DFT results

1. sodium scandium ruthenium oxide Na2ScRuO6 (#225): PBEsol+DMFT maximum PM-phase persistent d-shell moment 0.302 μB, maximum short-time (τ = 0) d-shell moment 1.725 μB, quasiparticle mass renormalisation 1.179
2. Rh2HgGa (P42/mmc): PBEsol E_f -0.3 eV per atom
3. Ni5Ag3In4 intermetallic (#156), uniaxial [11-20] strain of +4.5%, laterally clamped: r²SCAN electronic density of states near the Fermi level (within about 0.4 eV) 0.620 states/eV per atom, longitudinal stress in uniaxial tension (+) or compression (−) 7.437 GPa
4. MoPt4 (I4/mmm): r2SCAN+SOC electronic density of states near the Fermi level (within about 0.2 eV) 0.897 states/eV per atom
5. tantalum selenide Ta2Se3 (#11), (001) biaxial strain, ε = +1.5%: PBEsol V/N 20 Å³ per atom
6. Ti2Mo5Co intermetallic (#47): HSEsol electronic density of states near the Fermi level (within about 0.2 eV) 0.547 states/eV per atom, spin polarisation of the electronic states near the Fermi level 19.56 %, largest atomic spin magnetic moment 1.788 μB
7. cadmium lead sulfide CdPb4S5 (#139): MACE-MPA-0 (machine-learned potential) minimum optical phonon frequency ω_min at the Γ point (imaginary modes negative) -74.51 cm⁻¹
8. ZrTaCSn (#156), ordered P3m1 structure with 33% unlike-atom pairs: PBEsol (remark: doubtful) total-energy difference E − E(ordered P-3m1) -1.131 meV per atom